DFT results

PBEsol + a Boltzmann size-effect model predicts that MoPt2 [Immm] ((111) top surface, current along [1-10], single crystal with fully diffuse surfaces) (remark: not checked against measurements; its bulk resistivity comes from a calculation that missed its lab check; the lattice has imaginary phonons at 295 K in one or more functionals) has an electrical resistivity as a 5 nm thin film at 295 K of 24.6 micro-ohm cm, an electrical resistivity as a 10 nm thin film at 295 K of 19.7 micro-ohm cm and an electrical resistivity as a 20 nm thin film at 295 K of 17.1 micro-ohm cm. r²SCAN + a Boltzmann size-effect model gives CrB-type NbB (monocrystalline with (100) top facet, current flow in the plane of that facet and normal to [001], zero surface specularity) (remark: not checked against measurements; its bulk resistivity comes from a calculation that missed its lab check) an electrical resistivity as a 5 nm thin film at 295 K of 19.1 micro-ohm cm, an electrical resistivity as a 10 nm thin film at 295 K of 14.2 micro-ohm cm and an electrical resistivity as a 20 nm thin film at 295 K of 11.4 micro-ohm cm. r²SCAN + a Boltzmann size-effect model gives CdPd [P4/mmm, no. 123] ((111) single crystal, transport along [1-10], fully diffuse surface scattering (p = 0)) (remark: not checked against measurements; its bulk resistivity comes from a calculation that missed its lab check) an electrical resistivity as a 5 nm thin film at 295 K of 16.6 micro-ohm cm, an electrical resistivity as a 10 nm thin film at 295 K of 10.8 micro-ohm cm and an electrical resistivity as a 20 nm thin film at 295 K of 7.54 micro-ohm cm. r²SCAN + a Boltzmann size-effect model predicts that Pt8Ti [I4/mmm, no. 139] (monocrystalline with (100) top facet, current flow in the plane of that facet and normal to [001], zero surface specularity) (remark: not checked against measurements; its bulk resistivity comes from a calculation that missed its lab check) has an electrical resistivity as a 5 nm thin film at 295 K of 20.2 micro-ohm cm, an electrical resistivity as a 10 nm thin film at 295 K of 16.5 micro-ohm cm and an electrical resistivity as a 20 nm thin film at 295 K of 14.6 micro-ohm cm. r²SCAN + a Boltzmann size-effect model predicts that FeB-type TiSi [Pnma, no. 62] (monocrystalline with (011) top facet, current flow in the plane of that facet and normal to [01-1], zero surface specularity) (remark: not checked against measurements; its bulk resistivity comes from a calculation that missed its lab check) has an electrical resistivity as a 5 nm thin film at 295 K of 52.8 micro-ohm cm, an electrical resistivity as a 10 nm thin film at 295 K of 37.5 micro-ohm cm and an electrical resistivity as a 20 nm thin film at 295 K of 29.0 micro-ohm cm. r²SCAN + a Boltzmann size-effect model predicts that SrCu2Si2 [I4/mmm] ((101) top surface, current along [010], single crystal with fully diffuse surfaces) (remark: not checked against measurements; its bulk resistivity comes from a calculation that missed its lab check) has an electrical resistivity as a 5 nm thin film at 295 K of 26.3 micro-ohm cm, an electrical resistivity as a 10 nm thin film at 295 K of 19.0 micro-ohm cm and an electrical resistivity as a 20 nm thin film at 295 K of 15.1 micro-ohm cm. r²SCAN + a Boltzmann size-effect model predicts that AuCu3-type Pd3Mg ((111) single crystal, transport along [10-1], fully diffuse surface scattering (p = 0)) (remark: not checked against measurements; its bulk resistivity comes from a calculation that missed its lab check) has an electrical resistivity as a 5 nm thin film at 295 K of 18.5 micro-ohm cm, an electrical resistivity as a 10 nm thin film at 295 K of 13.6 micro-ohm cm and an electrical resistivity as a 20 nm thin film at 295 K of 11.0 micro-ohm cm. r²SCAN + a Boltzmann size-effect model predicts that Re3N [P-6m2, no. 187] (grain-boundary-free, perfectly rough surfaces (p = 0), orientationally averaged) (remark: not checked against measurements; its bulk resistivity comes from a calculation that missed its lab check) has an electrical resistivity as a 5 nm thin film at 295 K of 24.0 micro-ohm cm, an electrical resistivity as a 10 nm thin film at 295 K of 19.2 micro-ohm cm, an electrical resistivity as a 20 nm thin film at 295 K of 16.9 micro-ohm cm and an electrical resistivity as a 50 nm thin film at 295 K of 15.5 micro-ohm cm. r²SCAN + a Boltzmann size-effect model predicts that Al3Zr4 [P6/mmm, no. 191] (monocrystalline with (11-20) top facet, current flow in the plane of that facet and normal to [0001], zero surface specularity) (remark: not checked against measurements; its bulk resistivity comes from a calculation that missed its lab check) has an electrical resistivity as a 5 nm thin film at 295 K of 50.7 micro-ohm cm, an electrical resistivity as a 10 nm thin film at 295 K of 40.7 micro-ohm cm and an electrical resistivity as a 20 nm thin film at 295 K of 35.2 micro-ohm cm. r²SCAN + a Boltzmann size-effect model predicts that Heusler InAg2Li (monocrystalline with (111) top facet, current flow in the plane of that facet and normal to [10-1], zero surface specularity) (remark: not checked against measurements; its bulk resistivity comes from a calculation that missed its lab check) has an electrical resistivity as a 5 nm thin film at 295 K of 17.0 micro-ohm cm, an electrical resistivity as a 10 nm thin film at 295 K of 12.2 micro-ohm cm and an electrical resistivity as a 20 nm thin film at 295 K of 9.62 micro-ohm cm. r²SCAN + a Boltzmann size-effect model predicts that IrZr [Cmcm, no. 63] (monocrystalline with (111) top facet, current flow in the plane of that facet and normal to [10-1], zero surface specularity) (remark: not checked against measurements; its bulk resistivity comes from a calculation that missed its lab check) has an electrical resistivity as a 5 nm thin film at 295 K of 94.7 micro-ohm cm, an electrical resistivity as a 10 nm thin film at 295 K of 70.0 micro-ohm cm and an electrical resistivity as a 20 nm thin film at 295 K of 55.8 micro-ohm cm. PBEsol + a Boltzmann size-effect model predicts that SrPt3Al2 [P6/mmm] ((11-20) top surface, current along [0001], single crystal with fully diffuse surfaces) (remark: not checked against measurements; its bulk resistivity comes from a calculation that missed its lab check; the lattice has imaginary phonons at 295 K in one or more functionals) has an electrical resistivity as a 5 nm thin film at 295 K of 8.16 micro-ohm cm, an electrical resistivity as a 10 nm thin film at 295 K of 6.61 micro-ohm cm and an electrical resistivity as a 20 nm thin film at 295 K of 5.83 micro-ohm cm. RPBE + a Boltzmann size-effect model predicts that α-Al (grain-boundary-free, perfectly rough surfaces (p = 0), orientationally averaged) has an electrical resistivity as a 5 nm thin film at 295 K of 7.03 micro-ohm cm, an electrical resistivity as a 10 nm thin film at 295 K of 4.93 micro-ohm cm, an electrical resistivity as a 20 nm thin film at 295 K of 3.75 micro-ohm cm and an electrical resistivity as a 50 nm thin film at 295 K of 3.00 micro-ohm cm. r²SCAN + a Boltzmann size-effect model gives CaCu5-type Cu5Y (monocrystalline with (10-11) top facet, current flow in the plane of that facet and normal to [-12-10], zero surface specularity) (remark: not checked against measurements; its bulk resistivity comes from a calculation that missed its lab check) an electrical resistivity as a 5 nm thin film at 295 K of 23.0 micro-ohm cm, an electrical resistivity as a 10 nm thin film at 295 K of 15.8 micro-ohm cm and an electrical resistivity as a 20 nm thin film at 295 K of 12.1 micro-ohm cm. PBEsol + a Boltzmann size-effect model predicts that Ta2Si [I4/mcm, no. 140] (grain-boundary-free, perfectly rough surfaces (p = 0), orientationally averaged) (remark: not checked against measurements; its bulk resistivity comes from a calculation that missed its lab check) has an electrical resistivity as a 5 nm thin film at 295 K of 56.0 micro-ohm cm, an electrical resistivity as a 10 nm thin film at 295 K of 46.9 micro-ohm cm, an electrical resistivity as a 20 nm thin film at 295 K of 42.3 micro-ohm cm and an electrical resistivity as a 50 nm thin film at 295 K of 39.7 micro-ohm cm. r²SCAN + a Boltzmann size-effect model predicts that Cu3Au-type Cu3Pt ((001) single crystal, transport along [100], fully diffuse surface scattering (p = 0)) (remark: not checked against measurements; its bulk resistivity comes from a calculation that missed its lab check) has an electrical resistivity as a 5 nm thin film at 295 K of 9.15 micro-ohm cm, an electrical resistivity as a 10 nm thin film at 295 K of 6.49 micro-ohm cm and an electrical resistivity as a 20 nm thin film at 295 K of 4.92 micro-ohm cm. r²SCAN + a Boltzmann size-effect model gives CuAl2-type In2Ag ((001) single crystal, transport along [100], fully diffuse surface scattering (p = 0)) (remark: not checked against measurements; its bulk resistivity comes from a calculation that missed its lab check) an electrical resistivity as a 5 nm thin film at 295 K of 24.9 micro-ohm cm, an electrical resistivity as a 10 nm thin film at 295 K of 18.3 micro-ohm cm and an electrical resistivity as a 20 nm thin film at 295 K of 15.2 micro-ohm cm. r²SCAN + a Boltzmann size-effect model predicts that CaAl4 [I4/mmm, no. 139] (monocrystalline with (110) top facet, current flow in the plane of that facet and normal to [1-10], zero surface specularity) (remark: not checked against measurements; its bulk resistivity comes from a calculation that missed its lab check) has an electrical resistivity as a 5 nm thin film at 295 K of 95.4 micro-ohm cm, an electrical resistivity as a 10 nm thin film at 295 K of 72.3 micro-ohm cm and an electrical resistivity as a 20 nm thin film at 295 K of 60.0 micro-ohm cm. PBEsol + a Boltzmann size-effect model gives Ta2N [P-3m1, no. 164] (grain-boundary-free, perfectly rough surfaces (p = 0), orientationally averaged) (remark: not checked against measurements; its bulk resistivity comes from a calculation that missed its lab check) an electrical resistivity as a 5 nm thin film at 295 K of 25.0 micro-ohm cm, an electrical resistivity as a 10 nm thin film at 295 K of 19.9 micro-ohm cm, an electrical resistivity as a 20 nm thin film at 295 K of 17.2 micro-ohm cm and an electrical resistivity as a 50 nm thin film at 295 K of 15.7 micro-ohm cm. r²SCAN + a Boltzmann size-effect model predicts that Ir3V [Pm-3m, no. 221] (monocrystalline with (110) top facet, current flow in the plane of that facet and normal to [001], zero surface specularity) (remark: not checked against measurements; its bulk resistivity comes from a calculation that missed its lab check) has an electrical resistivity as a 5 nm thin film at 295 K of 20.1 micro-ohm cm, an electrical resistivity as a 10 nm thin film at 295 K of 15.7 micro-ohm cm and an electrical resistivity as a 20 nm thin film at 295 K of 13.3 micro-ohm cm. r²SCAN + a Boltzmann size-effect model predicts that C40 TaSi2 [P6222] ((0001) top surface, current along [11-20], single crystal with fully diffuse surfaces) (remark: not checked against measurements; its bulk resistivity comes from a calculation that missed its lab check) has an electrical resistivity as a 5 nm thin film at 295 K of 49.8 micro-ohm cm, an electrical resistivity as a 10 nm thin film at 295 K of 43.7 micro-ohm cm and an electrical resistivity as a 20 nm thin film at 295 K of 40.5 micro-ohm cm. r²SCAN + a Boltzmann size-effect model gives HfRh3 [Pm-3m] ((001) top surface, current along [100], single crystal with fully diffuse surfaces) (remark: not checked against measurements; its bulk resistivity comes from a calculation that missed its lab check) an electrical resistivity as a 5 nm thin film at 295 K of 17.7 micro-ohm cm, an electrical resistivity as a 10 nm thin film at 295 K of 14.5 micro-ohm cm and an electrical resistivity as a 20 nm thin film at 295 K of 12.8 micro-ohm cm. r²SCAN + a Boltzmann size-effect model predicts that L12 Pd3Sc (monocrystalline with (110) top facet, current flow in the plane of that facet and normal to [001], zero surface specularity) (remark: not checked against measurements; its bulk resistivity comes from a calculation that missed its lab check) has an electrical resistivity as a 5 nm thin film at 295 K of 31.5 micro-ohm cm, an electrical resistivity as a 10 nm thin film at 295 K of 22.7 micro-ohm cm and an electrical resistivity as a 20 nm thin film at 295 K of 17.3 micro-ohm cm. r²SCAN + a Boltzmann size-effect model predicts that AlRhLi2 [F-43m, no. 216] ((001) single crystal, transport along [110], fully diffuse surface scattering (p = 0)) (remark: not checked against measurements; its bulk resistivity comes from a calculation that missed its lab check) has an electrical resistivity as a 5 nm thin film at 295 K of 17.8 micro-ohm cm, an electrical resistivity as a 10 nm thin film at 295 K of 12.8 micro-ohm cm and an electrical resistivity as a 20 nm thin film at 295 K of 10.0 micro-ohm cm.